Compound & Case & Functional & Electron affinity [eV] & expt. \\
\hline
AlSe & sheet & DFT-LDA & 4.12 & - \\
B1 cesium iodide(001) surface & slab thickness = 7.6 Å & DFT (r2SCAN) & 0.99 & CsI (Pm-3m): electron affinity 0.1 eV \\